First-principles data

compound  system  method  remark  initial-state O 1s core-level binding energy shift relative to the O average in the defect-free film [eV]  defect-induced initial-state shift in the O 1s binding energy of the same atom [eV]
InGaZnO4 in a low-density amorphous state at 5.24 g/cm³  O atom (bonded to 1 In, 1 Ga and 1 Zn; to 1 In, 1 Ga and 2 Zn without the defect; 3.37 Å from the defect) at an O vacancy holding two H (charge +2; as one H on metal and a hydroxyl; the missing O was bonded to 2 In and 1 Ga; nearest metals Ga at 1.8 Å, In at 2.3 Å, In at 2.4 Å, Ga at 3.2 Å and In at 3.4 Å)  r2SCAN  not checked against measurements; a learned potential made the glass; without the cell's charged background, about 0.2 eV higher per unit of positive charge; with the core hole its sign may differ  -0.22  -0.07